| compound | theory | remark | bond dissociation energy (BDE) at 0 K [eV] |
|---|---|---|---|
| the gas-phase dissociation Al(O)H → AlO + H | PBE0-D3(BJ)//ωB97X-D3(BJ) | not checked against measurements | 2.92 |
| Br atom loss from gaseous MoClBr3 to form MoClBr2 | ωB97M-V//ωB97X-D3(BJ) | not checked against measurements | 2.64 |
| gas-phase dissociation ZrCl4(PMe3) → ZrCl3(PMe3) + Cl | r2SCAN-D4//ωB97X-D3(BJ) | not checked against measurements | 4.69 |
| gas-phase dissociation SiH2(OtBu) → SiH2 + OtBu | ωB97M-V//ωB97X-D3(BJ) | not checked against measurements | 3.63 |
| gas-phase dissociation AlMe(NEt2) → AlMe + NEt2 | B2GP-PLYP-D3(BJ)//ωB97X-D3(BJ) | not checked against measurements | 2.40 |
| F atom loss from gaseous SiHFCl to form SiHCl | ωB97M-V//ωB97X-D3(BJ) | not checked against measurements | 4.97 |
| gas-phase dissociation Mg(NEtMe)(OH) → Mg(OH) + NEtMe | CCSD(T)//ωB97X-D3(BJ) | not checked against measurements | 3.01 |
| gas-phase dissociation WF6(NHMe2) → WF5(NHMe2) + F | r2SCAN-D4//ωB97X-D3(BJ) | not checked against measurements | 4.35 |